formula, space group, system, theory, remark, result
CdScY, I4mm, -, HSEsol, -, density of states within about 0.2 eV of the Fermi level 0.896 states/eV per atom; mean Fermi velocity 2.426 10⁵ m/s
HHfIO, R-3m, -, DFT (LDA), -, hole mass (harmonic mean over directions) 0.479 m_e
BrLaO2Pb, I4mm, "(001) biaxial strain, ε = +2%", DFT-PBEsol, without LO-TO splitting, highest zone-center phonon 403 cm⁻¹
BaCaLaNbO6, Cm, -, DFT-PBEsol, -, formation energy -3.07 eV per atom